[r2SCAN ΔSCF on r2SCAN+rVV10 geometries] clean (100)-oriented TiN surface, N atom (bonded to 2 C and Hf) of intact adsorbed Hf(NEtMe)4, coverage 0.56 × 10¹⁴ cm⁻² (remark: its lab check passed, but had no case like this; the hole is probably overscreened in this small cell; a charge-transfer final state, so the main line may lie higher): core-level N 1s binding energy (from the Fermi level, calibrated to one measured line) = 398.70 eV, core-level N 1s binding-energy shift (relative to the substrate's own line) = 1.49 eV, final-state (screening) part of the N 1s shift (relative to the substrate's own line) = 1.55 eV
[r2SCAN molecular dynamics] rearranged form of amorphous SiO2 with F, one impact of a neutral 5 eV Cl atom, incident along the normal, on a line that passes 0.56 Å from F 1.4 Å below the top and 0.92 Å from Si 2.3 Å below the top, slab at 0 K, depths below the host's highest atom, negative above it (remark: one trajectory, not a mean; a learned potential made the glass): distance from the projectile to its nearest atom (at 124.2 fs) = 2.17 Å, distance from the projectile to its nearest atom (at 166.2 fs) = 2.14 Å, distance from the projectile to its nearest atom (at 250.2 fs) = 2.15 Å, distance from the projectile to its nearest atom (at 280.2 fs) = 2.48 Å, distance from the projectile to its nearest atom (at 304.2 fs) = 2.86 Å, distance from the projectile to its nearest atom (at 352.2 fs) = 3.50 Å
[r2SCAN with semicore states] amorphous indium zinc oxide with an atomic In:Zn ratio of 1:1, Zn atom (bonded to 4 O at 1.95 to 1.99 Å), defect-free, melt-quenched sample 5 (remark: such values missed their lab check; a learned potential made the glass): quadrupole coupling C_Q of ⁶⁷Zn = 13.3 MHz
[PBE0-D3(BJ)/SMD//B3LYP-D4] the aqueous cleavage of the Zn-O bond of Zn(OH)(H2O)2-OZn(OH)(H2O)2 (a cluster model of an oxide of In, Ga, Zn or Sn, such as IGZO or ITO) by HF2⁻ with NH4⁺, 3 further explicit waters, etchant at 1 mol/L, its parts already together, a path on which the metal first binds the new group (remark: this method missed its lab check; the change with temperature is unreliable; the metal has fewer neighbors than in many solids, so may react far more easily than its film; the metal may hold too few waters; ωB97M-V's barriers on metals are below measured ones; forms with a further bridge, which can be much lower, were left out): log10 of the Eyring rate per bond in s⁻¹ (80 °C, 1 mol/L of preassociated etchant) = 2.5
[HSE06 (partly with r2SCAN force constants) + T-matrix] cubic indium sesquioxide, Zn at the In position, C2-symmetric In site, charge +3, 2 unpaired electrons (remark: not checked against measurements; the defect's scattering is probably a little low; a charged defect's resonance can depend on the cell's size; leaves out scattering by the defect's spin or reorientation; rough, as an atom is too loosely held to be harmonic): lowest resonant phonon-scattering frequency (sharp or broad, from the scattering phase shifts) = 1.7 THz
[DD-PBE0] an O vacancy in amorphous In-Hf-Zn oxide (In:Hf:Zn = 3:1:2), Fermi level at the conduction band minimum, against ½O2 (remark: a learned potential made the glass; not checked against measurements; some of its traps are shallow in r2SCAN, and may ionise in a larger cell; at some sites another trap is over 1 eV lower): standard deviation over sites of the formation energy (charge 0) = 0.73 eV
[PBEsol on HSE06 geometries] a-Al2O3 on bixbyite-type In2O3(001), O vacancy with 2 N in place of 2 O beside it (charge +4; 0.9 Å into the amorphous Al2O3 from the interface; nearest its centre are N at 0.9 Å, N at 1.1 Å and In at 2.3 Å) in a stack (remark: atoms' shifts narrowly missed their lab check; one small model of the interface; includes a wider rearrangement of the stack; atoms move off their sites): initial-state In 3d binding-energy shift caused by the defect (one atom 3.9 Å from the defect's centre) = 1.61 eV, initial-state O 1s binding-energy shift caused by the defect (one atom 4.0 Å from the defect's centre, the 3rd highest in value of 3 sorts there) = 0.29 eV, initial-state O 1s binding-energy shift caused by the defect (one atom 4.0 Å from the defect's centre, the 2nd highest in value of 3 sorts there) = 0.53 eV, initial-state O 1s binding-energy shift caused by the defect (one atom 4.0 Å from the defect's centre, the highest in value of 3 sorts there) = 1.53 eV, initial-state Al 2p binding-energy shift caused by the defect (one atom 4.0 Å from the defect's centre) = 0.73 eV, initial-state Al 2p binding-energy shift caused by the defect (one atom 4.1 Å from the defect's centre) = 1.11 eV
[HSE06 ΔSCF] Si3N4 on polar GaN surfaces, N atom (bonded to 2 Si at 1.63 to 1.65 Å with an angle of 117°; 2.7 Å from the defect's centre; 3.5 Å into the amorphous Si3N4 from the interface at the Ga face (0001) of GaN) at an N vacancy (charge -1; 5.1 Å into the amorphous Si3N4 from the interface at the Ga face (0001) of GaN) in a stack (remark: atoms' shifts narrowly missed their lab check; one small model of the interface; includes a wider rearrangement of the stack; atoms move off their sites; a lower structure may be missing): core-level N 1s binding-energy shift (relative to the same atom without the defect) = -2.19 eV
[rev-vdW-DF2//r2SCAN+rVV10] otherwise clean Ge(111)-2×2 with adatoms, reaction Br* + H* → HBr(g) (recombinative desorption) at an adatom and the nearest rest atom (Ge-Br and Sn-H), 1.66 nm² cell (remark: r2SCAN+rVV10 missed its lab check on barriers): activation barrier = 0.77 eV, reverse barrier (from the adsorbed products) = 0.10 eV, overall barrier (largest rise from any state to a later one, desorption included) = 0.90 eV
[r2SCAN on HSE06 geometries] HfSiO4 (space group I41/amd), Y on Hf's site next to interstitial H, charge -1, spin 1/2, about C1 symmetry (remark: this charge is never the stable one): net spin on all the H atoms = 0.58 electrons, net spin on all the Hf atoms = 0.03 electrons, net spin on all the O atoms = 0.40 electrons, net spin on all the Si atoms = 0.00 electrons, net spin on all the Y atoms = 0.00 electrons
[harmonic transition-state theory on r2SCAN+rVV10//rev-vdW-DF2] splitting of Al(CH3)3* into Al(CH3)2* and CH3* on the aluminum-terminated (100) face of RuAl already carrying 13.0 adsorbed fluorine atoms per square nanometer, slab cell with a surface area of 1.07 nm² (remark: the same calculation in rev-vdW-DF2 missed its lab check on clean surfaces' barriers; the surface itself rearranges; the layer rearranges into a higher form than its reference, and a lower one may exist; an earlier saddle may be higher): log10 of the forward rate constant in s⁻¹ (200 °C) = 10.0, log10 of the forward rate constant in s⁻¹ (300 °C) = 10.4, log10 of the forward rate constant in s⁻¹ (400 °C) = 10.6, log10 of the backward rate constant in s⁻¹ (300 °C, per site at unit coverages) = 2.6
[r2SCAN+rVV10] amorphous LaAlO3, reaction Al-O + NH3 → Al-NH2 + H-O of one molecule with one Al-O bond, at one 1.81 Å bond picked as typical, with the attacked Al bonded to 4 O, and the leaving O to 2 Al and 2 La at angles of 94°, 97° and 158° to the bond (remark: this method missed its lab check on reaction energies; a learned potential made the glass; other bonds change too; the search is unsure in glasses with a metal; the attacked bond doesn't fully break; the search may have missed a lower form): reaction energy (from the free gas and the empty glass, negative if favourable) = 2.00 eV
[rev-vdW-DF2] transition state for O penetration into the Sc-terminated ScSi(010) surface, axes c < a < b, the most weakly bound atom of an adsorbed layer of 5.2 O atoms/nm² (3 per cell), with the others left on the surface, between its most stable site up to 2.15 Å deep and that 2.15 to 4.3 Å deep (remark: rough, as the saddle is mainly a motion of other atoms; the saddle leads to a state with a displaced host atom): vibrational frequency of O in the fixed host (lower of two modes across the path) = 334 cm⁻¹, vibrational frequency of O in the fixed host (higher of two modes across the path) = 352 cm⁻¹
[r2SCAN-D4//ωB97X-D3(BJ)] the gas-phase ion-pair formation e⁻ + Ti(SiH3)(NMe2)3 → Ti(SiH3)(NMe2)2⁻ + NMe2⁺ (rearranged) + e⁻ (remark: not checked against measurements): thermochemical threshold energy at 0 K = 8.77 eV
[HSE06] sinoite (disilicon dinitride oxide), defect pair of F at the O position and F at the O position, charge -1, spin 1/2, about Cs symmetry, nucleus: Si with 1 O at 1.64 Å and 3 N at 1.72 to 1.73 Å, 3.03 Å from the atom with the most spin, mean of 2 alike (remark: this charge is never the stable one; the isotropic part lacks core polarization): principal ²⁹Si hyperfine value (smallest in size) = -26.5 MHz, principal ²⁹Si hyperfine value (middle in size) = -26.8 MHz, principal ²⁹Si hyperfine value (largest in size) = -31.6 MHz
[binary-encounter-Bethe (BEB) theory on G0W0 levels//ωB97X-D3(BJ)] gaseous W(iPr)F5, name: pentafluoro(isopropyl)tungsten (remark: not checked against measurements): total electron-impact ionization cross section at 12 eV = 0.101 Å², total electron-impact ionization cross section at 15 eV = 0.698 Å², total electron-impact ionization cross section at 20 eV = 3.83 Å², total electron-impact ionization cross section at 30 eV = 9.66 Å², total electron-impact ionization cross section at 50 eV = 15.4 Å², total electron-impact ionization cross section at 70 eV = 17.5 Å²